Computed values

Crystal  Theory  Remark  Thermochemical onset at 0 K [eV]
the gas-phase dissociative ionization e⁻ + TiCl3(SMe) → TiCl3 + SMe⁺ + 2 e⁻  PBE0-D3(BJ)//ωB97X-D3(BJ)  not checked against measurements  11.73
gas-phase dissociative ionization e⁻ + TiCpMe2 → TiCpMe + CH3⁺ + 2 e⁻  ωB97M-V//ωB97X-D3(BJ)  not checked against measurements  12.22
dissociative electron attachment to gas-phase HfF2(OH)2 yielding F⁻ and HfF(OH)2  ωB97M-V//ωB97X-D3(BJ)  not checked against measurements  3.62
electron-impact fragmentation of CHFClI gas into the cation CHFI⁺ and the atomic anion Cl⁻  CCSD(T)//ωB97X-D3(BJ)  not checked against measurements  7.92
gas-phase dissociative ionization e⁻ + AuMe(PMe3) → AuMe + PMe3⁺ + 2 e⁻  ωB97M-V//ωB97X-D3(BJ)  not checked against measurements  9.79
the gas-phase dissociative ionization e⁻ + Ta(SH) → Ta⁺ + SH + 2 e⁻  PBE0-D3(BJ)//ωB97X-D3(BJ)  not checked against measurements; a ground state's spin is unsure; an atom's spin-orbit lowering may be too small  10.81
the gas-phase ion-pair formation e⁻ + Si(iBu)F3 → Si(iBu)F2⁺ + F⁻ + e⁻  ωB97M-V//ωB97X-D3(BJ)  not checked against measurements  10.63
gas-phase dissociative ionization e⁻ + AlMe(iPr) → AlMe + iPr⁺ + 2 e⁻  CCSD(T)//ωB97X-D3(BJ)  not checked against measurements  8.81
the gas-phase ion-pair formation e⁻ + TiF4(NMe3) → TiF4⁻ + NMe3⁺ + e⁻  r2SCAN-D4//ωB97X-D3(BJ)  not checked against measurements  7.28
gas-phase dissociative ionization e⁻ + In(EtCp)Me → In(EtCp) + CH3⁺ + 2 e⁻  ωB97M-V//ωB97X-D3(BJ)  not checked against measurements  9.98
gas-phase dissociative ionization e⁻ + InMe(OtBu) → InMe + OtBu⁺ (rearranged) + 2 e⁻  PBE0-D3(BJ)//ωB97X-D3(BJ)  not checked against measurements  7.80
the gas-phase dissociative ionization e⁻ + ZrCl4 → ZrCl3⁺ + Cl + 2 e⁻  PBE0-D3(BJ)//ωB97X-D3(BJ)  not checked against measurements  12.68